DFT results

beta-manganese monoboride | r²SCAN | total magnetic moment per atom: 1.04 Bohr magnetons per atom [observed: saturation moment per atom = 0.96 μB (0 K)]
BaLaPb (space group I4/mmm) | r²SCAN | total magnetic moment per atom: 0.00 Bohr magnetons per atom
Fe₇Ni₂ (space group P-3m1) | r²SCAN | total magnetic moment per atom: 2.37 Bohr magnetons per atom
olivine lithium nickel phosphate | r2SCAN+U | total magnetic moment per atom: 0.00 Bohr magnetons per atom
NbZn2Al (space group P4/mmm) | r²SCAN | total magnetic moment per atom: 0.00 Bohr magnetons per atom
YSc₃O₆ (space group P2₁/m) | r²SCAN | total magnetic moment per atom: 0.00 Bohr magnetons per atom
copper(II) metavanadate (space group P-1) | r2SCAN+U (remark: the magnetic order is undecided) | total magnetic moment per atom: 0.11 Bohr magnetons per atom
LaPt (space group Cmcm) | r²SCAN | total magnetic moment per atom: 0.00 Bohr magnetons per atom